| Compound | Case | Functional | Remark | Isotropic part of the ¹¹⁵In hyperfine interaction [MHz] | ¹¹⁵In dipolar hyperfine coupling T (A∥ = A_iso + 2T) [MHz] |
|---|---|---|---|---|---|
| bixbyite diindium trioxide | N_O-V_In associate, charge +1, spin 1/2, on the In site with 6 O at a mean 2.19 Å, about C1 symmetry, nucleus: In with 5 O at 2.09 to 2.24 Å, 3.45 Å from the atom with the most spin | DD-PBE0 on HSE06 geometries | this charge is never the stable one; the isotropic part lacks core polarization | 6.74 | 0.93 |